LAK on r2SCAN geometries predicts that an O atom (bonded to 2 In and 2 Ga at 1.91 to 2.26 Å) in amorphous In-Ga-Zn-O (In:Ga:Zn = 2:2:1) (no defects, quench #3) (remark: such values missed their lab check; a learned potential made the glass) has an electric quadrupole coupling constant C_Q of the O-17 nucleus of -2.31 MHz.
PBEsol gives H at the Σ13 (431)[-111] symmetric tilt grain boundary in bcc Mo (0.99 solute atoms per nm²) (remark: the same calculation in r2SCAN missed its lab check) an E_seg at the most stable site (reference: most stable site in bulk Mo, negative = bound) of -0.82 eV.